Computed values

crystal, system, method, remark, ¹⁴N isotropic hyperfine coupling constant [MHz], ¹⁴N anisotropic hyperfine constant b (A∥ = a + 2b) [MHz], ¹⁴N quadrupole coupling constant e²qQ/h [MHz], η, spin-up minus spin-down electron count in the atom's Voronoi cell [electrons], l = 0 projected spin population in the atom's PAW sphere [electrons]
w-aluminium nitride, "Vac_Al-Be_Al complex, charge -1, spin 3/2, about Cs symmetry, nucleus: N with 3 Al at 1.87 Å, 3.44 Å from the atom with the most spin", HSE06, a state with opposed spins is lower; the ground state is unsure, 9.97, 11.7, 5.20, 0.03, 0.772, 0.020